Q: What does r2SCAN give for Ca₂Pt₇ (space group No. 166)?
A: The L* is 83, the a* value is 0.00, the colour coordinate b* is 3 and the chroma C* is 3.